Simulation summary

TiCl2 (Fmm2), -0.5% biaxial strain in the (010) plane by HSE06+D3 -> lattice parameter along the a axis 3.205 angstrom, unit-cell parameter b 12.83 angstrom, lattice parameter c 5.540 angstrom, volumetric mass density 3.462 g/cc, average nearest-neighbor distance ⟨dNN⟩ 2.429 angstrom, smallest first-neighbour distance of titanium 2.429 angstrom [measured: unstrained TiCl2 (C6, P-3m1): density 3.13 g/cm³]
InAlWO6 (#163), +2.4% (11-20) biaxial strain by r2SCAN -> lattice parameter along the a axis 5.061 angstrom, lattice parameter c 9.414 angstrom, volumetric mass density 6.849 g/cc, average nearest-neighbor distance ⟨dNN⟩ 1.936 angstrom, smallest first-neighbour distance of oxygen 1.888 angstrom, distance from oxygen to the furthest atom in its first coordination sphere 1.940 angstrom